Simulation summary

We ran r2SCAN+D3(BJ) on Ag1 Ga2 Lu3 (P4/mmm) and found that its E_form is -0.53 eV/atom.
We ran HSE06 on CaAu2AgZn2 (P-3m1) (remark: doubtful: it includes the strain energy of another functional's geometry) and found that its E_form is -0.41 eV/atom.
When Ag2 S3 Te1 Ti1 Zn1 (Cm) is calculated with r2SCAN+rVV10 (remark: doubtful: it includes the strain energy of another functional's geometry), the E_form is -0.70 eV/atom.
We ran HSE06 on Si4CGe3 (Amm2) and found that its E_form is 0.27 eV/atom.
When CsHg2 (Imma) is calculated with PET-OMat-S (machine-learned potential) (remark: doubtful: it relaxed to a cell whose proportions differ from the given one's by over 8%), the E_form is -0.29 eV/atom.
When F2 Sr2 Te2 Zn1 (P-4m2) is calculated with r2SCAN, the E_form is -2.54 eV/atom.
We ran RPA@r2SCAN on Si1 Ti1 W1 (I4mm) (remark: doubtful: it includes the strain energy of another functional's geometry) and found that its E_form is -0.27 eV/atom.
We ran LDA on C8 Pb1 Si7 (R3m) and found that its E_form is 0.06 eV/atom.